- amorphous In-Ga-Zn-O (In:Ga:Zn = 3:1:1), O atom (neighbours In at 2.09 Å (which has 5 O), In at 2.14 Å (5 O), Zn at 2.21 Å (4 O), In at 2.21 Å (5 O); 2.48 Å from the defect) at an O vacancy with one H 2.9 Å away (charge -1; as H on metal; the missing O was bonded to 2 In, 1 Ga and 1 Zn; the metals nearest to the vacant site are Ga at 1.4 Å, In at 2.0 Å, In at 2.2 Å, Zn at 2.4 Å and Ga at 3.2 Å): r²SCAN ΔSCF (remark: not checked against measurements; a learned potential made the glass; the structure isn't a minimum in HSE06; it may ionize in a larger cell; metals trap two of the electrons, and in HSE06 such forms are almost never as stable as charge +1; without the cell's charged background, about 0.2 eV higher per unit of positive charge) core-level O 1s binding-energy shift (relative to its element's mean in the defect-free film) -0.28 eV
- hydroxylated hexagonal La2O3(0001) (10.0 OH/nm²), surface O atom (bonded to O and 5 La; 3.4 Å below the adsorbate-free surface's top heavy atom) beside reacted Cl2 (split into 2 × Cl (on La)), adsorbed at an areal density of 0.83/nm²: HSE06 ΔSCF on r²SCAN+rVV10 geometries (remark: its lab check passed, but had no case like this; one of several forms of this termination; the surface is metastable, as it has a lower form; the substrate's O line converged slowly; other products may be lower; a little less sure, as it converged slowly) core-level O 1s binding-energy shift (relative to the substrate's own line) 2.95 eV
- amorphous In-Ga-Zn-O (In:Ga:Zn = 1:4:1), O atom (of a hydroxyl; neighbours Ga at 2.03 Å (which has 5 O), In at 2.22 Å (6 O), In at 2.23 Å (5 O); H at 0.963 Å; 0.96 Å from the defect) at interstitial H (charge +1; as a hydroxyl; nearest metals Zn at 2.4 Å, Ga at 2.5 Å, Ga at 2.5 Å, In at 2.7 Å and In at 2.8 Å): LAK ΔSCF on r²SCAN geometries (remark: a learned potential made the glass; without the cell's charged background, about 0.2 eV higher per unit of positive charge) core-level O 1s binding-energy shift (relative to its element's mean in the defect-free film) 1.82 eV
- Al2O3 on 4H-SiC(0001), O atom (bonded to 3 Al at 1.79 to 1.80 Å; 2.0 Å from the defect's centre; 3.0 Å into the amorphous Al2O3 from the interface at the Si face (0001) of 4H-SiC) at interstitial H (charge -1; 2.9 Å into the amorphous Al2O3 from the interface at the Si face (0001) of 4H-SiC) in a stack: HSE06 ΔSCF (remark: atoms' shifts narrowly missed their lab check; one small model of the interface; includes a wider rearrangement of the stack) core-level O 1s binding-energy shift (relative to the same atom without the defect) -1.65 eV
- SiO2 film on (11-20)-oriented 4H-SiC, O atom (bonded to 3 Si at 1.76 to 1.86 Å; 3.6 Å from the defect's centre; 3.5 Å into the amorphous SiO2 from the interface) at an O vacancy (charge +2; 2.0 Å into the amorphous SiO2 from the interface) in a stack: r²SCAN ΔSCF on HSE06 geometries (remark: atoms' shifts narrowly missed their lab check; one small model of the interface; atoms move off their sites) core-level O 1s binding-energy shift (relative to the same atom without the defect) 2.87 eV
- bilayer of a-HfO2 on top of a-In3GaZn2O8, O atom (bonded to 1 H at 0.97 Å and 2 Hf at 2.18 to 2.25 Å; bonded to the added H; 1.1 Å into the amorphous HfO2 from the interface) at an O vacancy with added 2 H (charge +4; 0.3 Å into the amorphous In3GaZn2O8 from the interface) in a stack: PBEsol ΔSCF on HSE06 geometries (remark: atoms' shifts narrowly missed their lab check; one small model of the interface; includes a wider rearrangement of the stack; the passivant doesn't stay bonded at the defect) core-level O 1s binding-energy shift (relative to the same atom without the defect) 2.42 eV, initial-state part of the O 1s shift (relative to the same atom without the defect) 1.77 eV, final-state (screening) part of the O 1s shift (relative to the same atom without the defect) 0.65 eV
- bilayer of a-Al2O3 on top of a-SiO2, O atom (bonded to 1 Si at 1.63 Å and 2 Al at 1.84 to 2.15 Å; 2.7 Å from the defect's centre; 0.3 Å into the amorphous SiO2 from the interface) at an O vacancy with added 2 H (charge 0; 1.3 Å into the amorphous Al2O3 from the interface) in a stack: PBEsol ΔSCF on HSE06 geometries (remark: atoms' shifts narrowly missed their lab check; one small model of the interface) core-level O 1s binding-energy shift (relative to the same atom without the defect) -0.29 eV, initial-state part of the O 1s shift (relative to the same atom without the defect) -0.17 eV, final-state (screening) part of the O 1s shift (relative to the same atom without the defect) -0.12 eV
- bilayer of a-HfO2 on top of a-In2O3, O atom (bonded to 1 H at 0.98 Å and 3 In at 2.19 to 2.28 Å; bonded to the added H; 3.1 Å into the amorphous In2O3 from the interface) at an In vacancy with added 3 H (charge +6; 3.0 Å into the amorphous In2O3 from the interface) in a stack: r²SCAN ΔSCF on HSE06 geometries (remark: atoms' shifts narrowly missed their lab check; one small model of the interface; includes a wider rearrangement of the stack; an unsure alignment) core-level O 1s binding-energy shift (relative to the mean line inside the amorphous In2O3 without the defect) 2.45 eV
- o-phase Hf0.5Zr0.5O2(100) on an amorphous SiO2 layer, O atom (bonded to 2 Hf at 2.06 to 2.36 Å and 2 Zr at 2.14 to 2.28 Å; 2.4 Å from the defect's centre; 5.4 Å into the orthorhombic Hf0.5Zr0.5O2 from the interface) at an O vacancy (charge +1; spin moment 1 μB; 4.5 Å into the orthorhombic Hf0.5Zr0.5O2 from the interface) in a stack: HSE06 ΔSCF (remark: atoms' shifts narrowly missed their lab check; one small model of the interface; the alloy is an ordered stand-in; the mean of any spin-split line) core-level O 1s binding-energy shift (relative to the mean line inside the orthorhombic Hf0.5Zr0.5O2 without the defect) 0.41 eV
- GeO2/Ge(001), O atom (bonded to 2 Ge at 1.74 to 1.77 Å with an angle of 129°; 4.2 Å from the defect's centre; at the interface) at a Ge dangling bond (backed by three Ge) (charge -1; 1.1 Å into the Ge from the interface) in a stack: PBEsol ΔSCF on HSE06 geometries (remark: atoms' shifts narrowly missed their lab check; one small model of the interface) core-level O 1s binding-energy shift (relative to the same atom without the defect) -0.20 eV, initial-state part of the O 1s shift (relative to the same atom without the defect) -0.18 eV, final-state (screening) part of the O 1s shift (relative to the same atom without the defect) -0.02 eV
- 4H-SiC, O_C-N_C associate, 4H polytype, charge -1, on the C site with 4 Si at 1.89 Å and the C site with 4 Si at 1.88 to 1.90 Å, atom: O with 2 Si at 1.64 to 1.66 Å, part of the defect: HSE06 ΔSCF on r²SCAN geometries (remark: such values missed their lab check) core-level O 1s binding-energy shift (relative to O on C's site at charge +2) -3.77 eV
- amorphous Ga-Zn oxide (Ga:Zn = 1:5), O atom (neighbours Ga at 1.89 Å (which has 4 O), Zn at 1.94 Å (4 O), Zn at 2.05 Å (4 O), Zn at 2.16 Å (4 O); 2.61 Å from the defect) at interstitial H (charge -1; as H on metal; nearest metals Zn at 1.7 Å, Zn at 2.0 Å, Zn at 2.4 Å, Zn at 2.5 Å and Zn at 2.9 Å): HSE06 ΔSCF on r²SCAN geometries (remark: not checked against measurements; a learned potential made the glass; usually not the lowest form at this charge; without the cell's charged background, about 0.2 eV higher per unit of positive charge) core-level O 1s binding-energy shift (relative to its element's mean in the defect-free film) -0.17 eV
- a-SiO2 (4.1 OH/nm²), O atom (in C2H7O3Si; bonded to H and Si; donating an H bond to O) of the adsorbed product of the step O-Si(OMe)3* + H2O → O-Si(OH)(OMe)2* + MeOH (earlier: Si(OMe)4 binds at O-H and loses OMe as MeOH), adsorbed at an areal density of 0.69/nm²: PBEsol ΔSCF on r²SCAN+rVV10 geometries (remark: not checked against measurements; one small patch, and a learned potential made the glass; the surface is metastable, as it has a lower form; the product may have lower forms) core-level O 1s binding-energy shift (relative to O bonded to 2 H in gaseous H2O) -1.94 eV
- amorphous In-Ga-Zn-O (In:Ga:Zn = 3:2:1), O atom (neighbours Ga at 1.82 Å (which has 4 O), In at 2.11 Å (6 O), In at 2.22 Å (6 O)), defect-free quenched configuration #7: HSE06 ΔSCF on r²SCAN geometries (remark: not checked against measurements; a learned potential made the glass) core-level O 1s binding-energy shift (relative to its element's mean in the defect-free film) 0.12 eV
- indium zinc oxide (amorphous, 5 In per 1 Zn), O atom (neighbours Zn at 1.88 Å (which has 4 O), In at 2.03 Å (5 O), In at 2.08 Å (5 O); 2.62 Å from the defect) at an O vacancy holding one H (charge +1; as H on metal; the missing O was bonded to 3 In; nearest metals In at 2.0 Å, In at 2.3 Å, In at 2.3 Å, Zn at 3.0 Å and In at 3.4 Å): LAK ΔSCF on r²SCAN geometries (remark: not checked against measurements; a learned potential made the glass; without the cell's charged background, about 0.2 eV higher per unit of positive charge) core-level O 1s binding-energy shift (relative to its element's mean in the defect-free film) 0.06 eV
- sapphire (Al2O3), Zr_Al-Hf_Al associate, charge 0, atom: O with 2 Al at 1.83 to 1.84 Å, 1 Hf at 2.15 Å and 1 Zr at 2.19 Å, 2.1 Å from the defect: HSE06 ΔSCF on r²SCAN geometries (remark: such values missed their lab check) core-level O 1s binding-energy shift (relative to the perfect crystal) -0.36 eV
- monoclinic HfO2(001) on amorphous SiO2, O atom (bonded to 4 Hf at 2.08 to 2.42 Å; 2.1 Å from the defect's centre; 5.3 Å into the monoclinic HfO2 from the interface) at an O vacancy (charge +2; 5.9 Å into the monoclinic HfO2 from the interface) in a stack: HSE06 ΔSCF (remark: atoms' shifts narrowly missed their lab check; one small model of the interface) core-level O 1s binding-energy shift (relative to the mean line inside the monoclinic HfO2 without the defect) 1.24 eV
- bilayer of a-ZrO2 on top of a-Al2O3, O atom (bonded to 3 Zr at 2.08 to 2.19 Å; 2.8 Å from the defect's centre; 4.0 Å into the amorphous ZrO2 from the interface) at an O vacancy (charge +2; 5.5 Å into the amorphous ZrO2 from the interface) in a stack: r²SCAN ΔSCF on HSE06 geometries (remark: atoms' shifts narrowly missed their lab check; one small model of the interface; includes a wider rearrangement of the stack) core-level O 1s binding-energy shift (relative to the same atom without the defect) 0.06 eV
- clean bixbyite In2O3(111) surface, O atom (bonded to C, and to In of the surface; accepting an H bond from O) of intact adsorbed acetylacetone (enol), adsorbed at an areal density of 0.56/nm²: PBEsol ΔSCF on r²SCAN+rVV10 geometries (remark: not checked against measurements; at best metastable, as a reacted form is lower) core-level O 1s binding-energy shift (relative to O bonded to C in gaseous Hacac) -1.01 eV
- bare monoclinic HfO2(001), O atom (bonded to O, and to 2 Hf of the surface) of intact adsorbed O3, coverage 0.95 per nm²: PBEsol ΔSCF on r²SCAN+rVV10 geometries (remark: not checked against measurements; the surface is metastable, as it has a lower form; at best metastable, as a reacted form is lower; a bond of the surface opens; less sure, as electrons probably drifted into a level that the hole pulls down) core-level O 1s binding-energy shift (relative to O bonded to O in gaseous O3) -4.29 eV
- TiN(111), with a full layer of NH in the places of the next N, O atom (bonded to H and C; accepting an H bond from N, donating an H bond to O) of intact adsorbed hexafluoroacetylacetone (enol), coverage 1.08 per nm²: r²SCAN ΔSCF on r²SCAN+rVV10 geometries (remark: not checked against measurements; an idealized termination; a bond of the surface opens) core-level O 1s binding-energy shift (relative to O bonded to H and C in gaseous Hhfac, after adding the adsorbate-free surface's work function) -4.43 eV, initial-state part of the O 1s shift (relative to O bonded to H and C in gaseous Hhfac, after adding the adsorbate-free surface's work function) -2.85 eV, final-state (screening) part of the O 1s shift (relative to O bonded to H and C in gaseous Hhfac, after adding the adsorbate-free surface's work function) -1.58 eV
- amorphous In-Ga-Zn-O (In:Ga:Zn = 4:1:1), O atom (neighbours Ga at 1.83 Å (which has 4 O), In at 2.05 Å (5 O), In at 2.14 Å (5 O); 2.46 Å from the defect) at an O vacancy holding one H (charge +1; as H on metal; the missing O was bonded to 2 In and 1 Ga; nearest metals Ga at 1.7 Å, In at 2.4 Å, In at 2.6 Å, In at 3.3 Å and In at 3.6 Å): LAK ΔSCF on r²SCAN geometries (remark: not checked against measurements; a learned potential made the glass; without the cell's charged background, about 0.2 eV higher per unit of positive charge) core-level O 1s binding-energy shift (relative to its element's mean in the defect-free film) 0.61 eV
- clean Pt(111), O atom (bonded to C, and to Pt of the surface) of intact adsorbed acetic acid, adsorbed at an areal density of 0.94/nm²: r²SCAN ΔSCF on r²SCAN+rVV10 geometries (remark: not checked against measurements) core-level O 1s binding-energy shift (relative to O bonded to C in gaseous AcOH, after adding the adsorbate-free surface's work function) -0.56 eV, initial-state part of the O 1s shift (relative to O bonded to C in gaseous AcOH, after adding the adsorbate-free surface's work function) 2.61 eV, final-state (screening) part of the O 1s shift (relative to O bonded to C in gaseous AcOH, after adding the adsorbate-free surface's work function) -3.17 eV
- amorphous In-Ga oxide (In:Ga = 1:5), O atom (neighbours Ga at 1.80 Å (which has 4 O), Ga at 1.92 Å (5 O), In at 2.10 Å (5 O); 2.4 Å from the defect) at an O vacancy holding one H (charge -1; as H on metal; the missing O was bonded to 1 In and 2 Ga; nearest metals Ga at 1.6 Å, In at 1.7 Å, Ga at 2.2 Å, Ga at 3.3 Å and In at 3.4 Å): HSE06 ΔSCF on r²SCAN geometries (remark: not checked against measurements; a learned potential made the glass; metals trap two of the electrons, and in HSE06 such forms are almost never as stable as charge +1; includes a lasting rearrangement of the glass; without the cell's charged background, about 0.2 eV higher per unit of positive charge) core-level O 1s binding-energy shift (relative to its element's mean in the defect-free film) -0.55 eV
- bilayer of a-HfO2 on top of a-InGaZn4O7, O atom (bonded to 1 Ga at 1.88 Å, 1 In at 2.13 Å and 1 Hf at 2.15 Å; bonded to the added Hf; 3.3 Å into the amorphous InGaZn4O7 from the interface) at Hf on Zn's site with added H (charge +3; 3.5 Å into the amorphous InGaZn4O7 from the interface) in a stack: r²SCAN ΔSCF on HSE06 geometries (remark: atoms' shifts narrowly missed their lab check; one small model of the interface; includes a wider rearrangement of the stack) core-level O 1s binding-energy shift (relative to the mean line inside the amorphous InGaZn4O7 without the defect) 0.44 eV
- bixbyite Y2O3, H_i-Hf_Y associate, charge 0, on the Y site with 6 O at 2.28 Å, atom: O with 1 Hf at 2.14 Å and 3 Y at 2.28 to 2.37 Å, 2.1 Å from the defect: r²SCAN ΔSCF (remark: such values missed their lab check) core-level O 1s binding-energy shift (relative to the perfect crystal) 0.36 eV, initial-state part of the O 1s shift (relative to the perfect crystal) 0.36 eV, final-state (screening) part of the O 1s shift (relative to the perfect crystal) 0.00 eV
- monoclinic ZrO2, Y_Zr-Al_Zr associate, charge -2, atom: O with 1 Al at 1.87 Å, 1 Zr at 2.08 Å and 1 Y at 2.25 Å, 1.9 Å from the defect: HSE06 ΔSCF on r²SCAN geometries (remark: such values missed their lab check) core-level O 1s binding-energy shift (relative to the same site in the perfect crystal) -0.88 eV, core-level O 1s binding-energy shift (relative to the mean over O's sites in the perfect crystal) -1.13 eV
- amorphous Ga-Zn oxide (Ga:Zn = 1:1), O atom (neighbours Ga at 1.84 Å (which has 4 O), Zn at 1.99 Å (5 O), Zn at 2.05 Å (4 O), Zn at 2.11 Å (4 O)), defect-free, quenched sample 7: r²SCAN ΔSCF (remark: not checked against measurements; a learned potential made the glass) core-level O 1s binding-energy shift (relative to its element's mean in the defect-free film) -0.17 eV
- amorphous HfO2 on monolayer WS2, O atom (bonded to 1 H at 0.96 Å and 2 Hf at 2.09 to 2.26 Å; bonded to the added H; 1.3 Å into the amorphous HfO2 from the interface) at interstitial H (charge +1; 0.5 Å into the amorphous HfO2 from the interface) in a stack: HSE06 ΔSCF on HSE06+D3(BJ) geometries (remark: atoms' shifts narrowly missed their lab check; one small model of the interface) core-level O 1s binding-energy shift (relative to the mean line inside the amorphous HfO2 without the defect) 1.66 eV
- alpha-quartz GeO2, Hf_Ge, charge 0, atom: O with 1 Ge at 1.73 Å and 1 Hf at 1.94 Å, 1.9 Å from the defect: r²SCAN ΔSCF (remark: such values missed their lab check) core-level O 1s binding-energy shift (relative to the perfect crystal) -0.68 eV, initial-state part of the O 1s shift (relative to the perfect crystal) -0.59 eV, final-state (screening) part of the O 1s shift (relative to the perfect crystal) -0.09 eV
- am-Ga2O3, O atom (of a hydroxyl; neighbours Ga at 1.91 Å (which has 3 O), Ga at 2.00 Å (5 O); H at 0.963 Å; 0.96 Å from the defect) at interstitial H (charge -1; as a hydroxyl; nearest metals Ga at 2.5 Å, Ga at 2.6 Å, Ga at 3.1 Å, Ga at 3.1 Å and Ga at 3.2 Å): HSE06 ΔSCF on r²SCAN geometries (remark: a learned potential made the glass; metals trap two of the electrons; includes a lasting rearrangement of the glass; without the cell's charged background, about 0.2 eV higher per unit of positive charge) core-level O 1s binding-energy shift (relative to its element's mean in the defect-free film) 0.36 eV
- indium zinc oxide (amorphous, 1 In per 3 Zn), O atom (of those within 4 Å) whose 1s level changes most at an O vacancy holding two H (charge 0): r²SCAN ΔSCF (remark: not checked against measurements; a learned potential made the glass; some sites include a lasting rearrangement of the glass) core-level O 1s binding-energy shift (relative to its element's mean in the defect-free film, mean over 7 sites) -0.34 eV, core-level O 1s binding-energy shift (relative to its element's mean in the defect-free film, lowest of 7 sites) -0.99 eV, core-level O 1s binding-energy shift (relative to its element's mean in the defect-free film, highest of 7 sites) 0.07 eV, scatter (1σ) of the core-level O 1s binding-energy shift (over 7 sites) 0.35 eV